compound, space group, case, theory, remark, result
alpha-Al2O3, R-3c, "interstitial Ta, charge +1, spin 1, about S6 symmetry, nucleus: O with 4 Al at 1.84 to 1.98 Å, 4.29 Å from the atom with the most spin, mean of 6 alike", r²SCAN on HSE06 geometries, -, Voronoi spin population of the atom 0.002 electrons
monoclinic HfO2, P21/c, "Ba on Hf's site next to N on O's site, charge +2, spin 1/2, on the O site with 3 Hf at a mean 2.08 Å, about C1 symmetry, nucleus: Hf with 7 O at 2.06 to 2.23 Å and 1 N at 2.67 Å, 2.67 Å from the atom with the most spin", DD-PBE0 on HSE06 geometries, -, Voronoi spin population of the atom 0.013 electrons
monoclinic zirconium oxide, -, "niobium-for-zirconium substitution neighboring a nitrogen-for-oxygen substitution, charge +1, spin 1/2, on the O site with 3 Zr at a mean 2.09 Å, about C1 symmetry, nucleus: Zr with 6 O at 2.06 to 2.25 Å and 1 N at 2.19 Å, 2.19 Å from the atom with the most spin", DD-PBE0 on HSE06 geometries, this charge is never the stable one, Voronoi spin population of the atom 0.002 electrons
4H-carborundum, -, "silicon antisite on the carbon site neighboring a nitrogen-for-carbon substitution, 4H polytype, charge 0, spin 1/2, on the hexagonal site of C and the quasi-cubic site of C, about Cs symmetry, nucleus: Si with 3 C at 1.87 to 1.90 Å and 1 N at 1.88 Å, 2.78 Å from the atom with the most spin", HSE06, this charge is never the stable one, Voronoi spin population of the atom 0.094 electrons; l = 0 projected spin population in the atom's PAW sphere 0.001 electrons; atomic p spin population ρp (PAW sphere) 0.019 electrons; integrated d spin density inside the atomic PAW sphere 0.013 electrons
hexagonal lanthanum(III) oxide, "P-3m1, #164", "oxygen self-interstitial neighboring a hafnium-for-lanthanum substitution, charge 0, spin 1/2, about Cs symmetry, nucleus: La with 7 O at 2.37 to 2.71 Å, 2.56 Å from the atom with the most spin, mean of 2 alike", r²SCAN on HSE06 geometries, this charge is never the stable one, Voronoi spin population of the atom -0.002 electrons
hexagonal gallium mononitride, -, "fluorine-for-nitrogen substitution neighboring a cadmium-for-gallium substitution, charge 0, spin 1/2, about C1 symmetry, nucleus: Cd with 3 N at 2.15 to 2.18 Å and 1 F at 2.36 Å, part of the defect, 3.13 Å from the atom with the most spin", PBEsol on HSE06 geometries, this charge is never the stable one, Voronoi spin population of the atom 0.097 electrons
HfZrO4, Pc, "Y on Hf's site next to a vacancy of O, polar orthorhombic phase, Hf and Zr in alternate (001) planes, charge 0, spin 1/2, on the O site with 2 Hf and 1 Zr at a mean 2.11 Å, about C1 symmetry, nucleus: O with 2 Hf at 2.08 to 2.34 Å and 2 Zr at 2.17 to 2.22 Å, 2.22 Å from the atom with the most spin", r²SCAN on HSE06 geometries, -, Voronoi spin population of the atom 0.070 electrons
diamond-cubic germanium, -, "substitutional manganese atom, at the measured lattice, charge -1, spin 2, about Cs symmetry, nucleus: Ge with 4 Ge at 2.43 to 2.46 Å, 4.02 Å from the atom with the most spin, mean of 2 alike", PBEsol on HSE06 geometries, -, Voronoi spin population of the atom 0.017 electrons
cassiterite (tin(IV) oxide), -, "rhodium-for-tin substitution, charge +1, spin 1, about D2h symmetry, nucleus: Sn with 6 O at 2.06 to 2.08 Å, 5.87 Å from the atom with the most spin, mean of 4 alike", HSE06, -, Voronoi spin population of the atom 0.000 electrons
diamond cubic elemental silicon, -, "oxygen interstitial defect neighboring a substitutional selenium atom, charge +1, spin 1/2, about Cs symmetry, nucleus: Si with 4 Si at 2.35 to 2.36 Å, 5.83 Å from the atom with the most spin, mean of 2 alike", HSE06, probably depends on the cell's size, Voronoi spin population of the atom 0.008 electrons; l = 0 projected spin population in the atom's PAW sphere 0.002 electrons; atomic p spin population ρp (PAW sphere) 0.002 electrons
rock-salt magnesium monoxide, -, "magnesium vacancy defect neighboring a fluorine-for-oxygen substitution, charge +2, spin 3/2, about C2v symmetry, nucleus: F with 5 Mg at 2.09 to 2.18 Å, part of the defect, 3.05 Å from the atom with the most spin", r²SCAN on HSE06 geometries, "HSE06, which gave the structure, may spread the hole too far", Voronoi spin population of the atom 0.000 electrons
wurtzite aluminium nitride, -, "zirconium-for-aluminum substitution neighboring an yttrium-for-aluminum substitution, charge 0, spin 1/2, about Cs symmetry, nucleus: Al with 4 N at 1.86 to 1.90 Å, 3.21 Å from the atom with the most spin, mean of 2 alike", r²SCAN on HSE06 geometries, -, Voronoi spin population of the atom 0.007 electrons